{"compound": "(110) GeSi2 surface", "space_group": "No. 141", "system": "d_slab = 9.6 Å, hydrogen termination", "method": "PBEsol", "IP [eV]": 4.91}
{"compound": "VMoF6", "space_group": "R-3", "system": "(10-10) surface, 7.4 Å film", "method": "HISS", "IP [eV]": 8.49}
{"compound": "(100) YScInN3 surface", "space_group": "No. 129", "system": "6.6 Å thin film", "method": "HSE06", "IP [eV]": 4.22}
{"compound": "(100) Ba2ThS6 surface", "space_group": "No. 137", "system": "5.5 Å thin film", "method": "HSE06", "IP [eV]": 5.13}